Computed values

Crystal	Space group	Theory	Compression modulus [GPa]
CaMgSb	I4/mmm	PBEsol	46
Lu2Sc4TaO12	P1	PBEsol	170
Hg3Zn3Se4Te2	Cm	Stillinger-Weber (force field)	58
Na2CdSTe	P3m1	SOGGA	29
Nb2WCN2	Amm2	PBEsol	349
In4BAs5	I-4	MACE-MPA-0 (machine-learned potential)	59
InAl4P2N3	R3m	PET-OMat-S (machine-learned potential)	111
Ba2LaS3	P-3m1	HSE06	56